SiC (polytype 3C, space group F-43m, dopant P, C-site dopant occupancy 6.25%, concentration 3.0×10²¹ cm⁻³) (without spin-orbit coupling, periodic arrangement of neutral dopant atoms, undoped bulk r2SCAN cell dimensions) was studied in LAK on r²SCAN geometries (remark: the same calculation in HSE06 missed its lab check), where its optical effective mass of the electrons equals 0.411 m_e and its unscreened plasma energy equals 3.19 eV.

4H-SiC (space group P6₃mc) in which P replaces 2.78% of the Si atoms (1.3×10²¹ cm⁻³) (neutral dopants periodically arranged on quasi-cubic sites (4 C neighbors, symmetry 3m), undoped lattice constants from r2SCAN, SOC omitted) was studied in HSE06 on r²SCAN geometries (remark: this method missed its lab check; another form is close in energy, and other methods may prefer it), where its optical effective mass of the electrons equals 0.443 m_e and its unscreened plasma energy equals 2.05 eV.

Within TASK on r²SCAN geometries, SiGe (F-43m) with P on 3.7% of the Si sites (8.7×10²⁰ cm⁻³) (ordered alloy, periodic array of neutral dopants, at the undoped r2SCAN lattice, no spin-orbit coupling) (remark: the same calculation in HSE06 missed its lab check) is found to have an optical effective mass of the electrons of 0.379 m_e and a unscreened plasma energy of 1.78 eV.

R3m InGaZnO₄ with 25% of the Zn atoms replaced by Ti (3.1×10²¹ cm⁻³) (crystalline, separate Ga and Zn layers, periodic dopants (q = 0), undoped r2SCAN cell, w/o SOC) was studied in TASK on r²SCAN geometries (remark: the same calculation in HSE06 missed its lab check; dopant states pin the Fermi level, so the carrier count is an estimate), where its optical effective mass of the electrons equals 0.619 m_e and its unscreened plasma energy equals 2.23 eV.

Within TASK on r²SCAN geometries, SiC (polytype 3C, space group F-43m, dopant Bi, C-site dopant occupancy 6.25%, concentration 3.0×10²¹ cm⁻³) (without spin-orbit coupling, periodic arrangement of neutral dopant atoms, undoped bulk r2SCAN cell dimensions) (remark: the same calculation in HSE06 missed its lab check; the mass is rough, as the band is strongly mixed) is found to have an optical effective mass of the electrons of 0.367 m_e and a unscreened plasma energy of 3.37 eV.

tetragonal SnO₂ (P42/mnm) with 4.17% of the Sn atoms replaced by Sb (1.1×10²¹ cm⁻³) (without spin-orbit coupling, periodic arrangement of neutral dopant atoms, undoped bulk r2SCAN cell dimensions) was studied in HSE06 on r²SCAN geometries (remark: this method missed its lab check), where its optical effective mass of the electrons equals 0.373 m_e and its unscreened plasma energy equals 2.06 eV.

4H-SiC (space group P6₃mc) in which As replaces 2.08% of the C atoms (1.0×10²¹ cm⁻³) (r2SCAN cell dimensions of the dopant-free crystal, periodic neutral dopants, h site 4-fold coordinated by Si, local point group 3m, spin-orbit effects excluded) was studied in HSE06 on r²SCAN geometries (remark: this method missed its lab check; another form is close in energy, and other methods may prefer it), where its optical effective mass of the electrons equals 0.431 m_e and its unscreened plasma energy equals 1.80 eV.

4H-SiC (P63mc) with P on 6.25% of the Si sites (3.0×10²¹ cm⁻³) (periodic array of neutral dopants, site beside 4 C (quasi-cubic), at the undoped r2SCAN lattice, site symmetry 3m, no spin-orbit coupling) was studied in TASK on r²SCAN geometries (remark: the same calculation in HSE06 missed its lab check; another form is close in energy, and other methods may prefer it), where its optical effective mass of the electrons equals 0.504 m_e and its unscreened plasma energy equals 2.88 eV.

MoSe₂ (2H polytype, P63/mmc) containing 3.2×10²⁰ Re atoms per cm³ on 2% of its Mo lattice sites (layered bulk, periodic dopants (q = 0), undoped r2SCAN+rVV10 cell, w/o SOC) was studied in r²SCAN on r²SCAN+rVV10 geometries (remark: the same calculation in HSE06 missed its lab check; the sampled k-points may miss some valleys), where its optical effective mass of the electrons equals 0.686 m_e and its unscreened plasma energy equals 0.806 eV.

Bi-substituted Ge (Fd-3m, dopant site fraction 3.12%, dopant density 1.4×10²¹ cm⁻³) (non-SOC calculation, ordered array of neutral impurities, host at its undoped r2SCAN lattice constants, conduction band edge defined at L) was studied in LAK on r²SCAN geometries (remark: the same calculation in HSE06 missed its lab check; the sampled k-points may miss some valleys), where its optical effective mass of the electrons equals 0.215 m_e and its unscreened plasma energy equals 2.96 eV.

Within r2SCAN meta-GGA, SiGe (F-43m) with Bi on 3.7% of the Si sites (8.7×10²⁰ cm⁻³) (ordered alloy, periodic array of neutral dopants, at the undoped r2SCAN lattice, no spin-orbit coupling) (remark: the same calculation in HSE06 missed its lab check) is found to have an optical effective mass of the electrons of 0.391 m_e and a unscreened plasma energy of 1.75 eV.

Within HSE06 on r²SCAN geometries, GaAs (F-43m) with a substitutional tin concentration of 1.4×10²¹ cm⁻³ (6.25% of the gallium sublattice) (without spin-orbit coupling, periodic arrangement of neutral dopant atoms, undoped bulk r2SCAN cell dimensions) (remark: this method missed its lab check; the sampled k-points may miss some valleys) is found to have an optical effective mass of the electrons of 0.236 m_e and a unscreened plasma energy of 2.83 eV.